DFT results

amorphous Ga-Zn oxide (Ga:Zn = 5:1), Ga atom (with a share of the trapped electrons; neighbours O at 1.95, 1.96, 2.00 and 2.05 Å; nearest metal Ga at 2.46 Å; 1.81 Å from the defect) at an O vacancy (charge 0; the missing O was bonded to 3 Ga and 1 Zn; nearest metals Ga at 1.6 Å, Ga at 1.8 Å, Ga at 2.1 Å, Zn at 2.7 Å and Ga at 3.5 Å) / r2SCAN ΔSCF (remark: not checked against measurements; a learned potential made the glass) / Ga 2p core-level shift (CLS) from the mean Ga binding energy in the pristine film: -0.46 eV
bare Ag(111), reaction WCl5 → WCl4* + Cl* (dissociative adsorption), 1.15 nm² cell / RPBE//r2SCAN+rVV10 (remark: r2SCAN+rVV10 missed its lab check on barriers) / activation energy with respect to the adsorbed reactant: 0.40 eV / saddle-point energy relative to the separated reactants: 0.82 eV / reverse barrier height Eb,rev: 0.14 eV / max(Ej − Ei) over all states i and later states j of the reaction path: 0.82 eV
a 5-atom Zn cluster on TiN(111), with a full layer of O in the places of the next N, lowest form found, unreacted with the surface / PBEsol (remark: the same calculation in r2SCAN+rVV10 missed its lab check; a larger cell may hold a lower, longer shape; an idealized termination) / average adatom–adatom binding energy per atom of the cluster, isolated-adatom reference (positive = attractive): 0.78 eV / detachment energy of one atom to an isolated adatom: 0.74 eV / formation energy per atom with respect to bulk metal: 0.74 eV / mean adsorption energy per atom relative to free atoms (positive = exothermic): 0.84 eV / dissociation energy into adsorbed 3-atom and 2-atom clusters: 0.48 eV
Sn on W's site in amorphous W50Si20N30, mean over sites / r²SCAN (remark: not checked against measurements; a learned potential made the glass; the glass settled further at some sites) / E_sub (vs. bulk Sn and bulk W): 2.12 eV
NiSi2 (Fm-3m, No. 225), Ca_Si center, chemical potentials bounded by the elemental phases or spontaneous vacancy formation, competing compounds not considered / r²SCAN (remark: not checked against measurements) / heat of solution of bulk calcium at the Ni-rich limit: 1.08 eV / heat of solution of bulk calcium at the Si-rich limit: 1.24 eV
Cu(dmap)2 adsorbed on Al-terminated θ-CuAl2(001) precovered with 5.5 C2H5 per nm², 1.83 nm² cell, dmap: 1-dimethylamino-2-propoxide / r2SCAN+rVV10//rev-vdW-DF2 (remark: the same calculation in rev-vdW-DF2 missed its lab check on clean surfaces; the surface itself rearranges; the layer rearranges into a higher form than its reference, and a lower one may exist; an adsorbed state may be short-lived; it may split as it lands; a bond is so stretched that an adsorbate may be little more than its pieces; the clean surface was searched harder than the layer) / change in E_ads with respect to the pristine surface (positive = less strongly bound): 3.64 eV
Ni (Fm-3m), Nb on Ni's site next to a vacancy of Ni, in the lowest form on its migration path / PBEsol / solute local moment: -0.2 μ_B / difference in total spin moment between the defective and perfect supercells, M(defect) − M(perfect): -5.0 μ_B
Mo substituting for Sc at the Σ5 (310)[001] symmetric tilt grain boundary in L12 Al3Sc, 0.95 solute atoms per nm² / RPBE (remark: not checked against measurements) / ΔE_seg, most stable site, referenced to the like site in bulk Al3Sc (negative for binding): -0.67 eV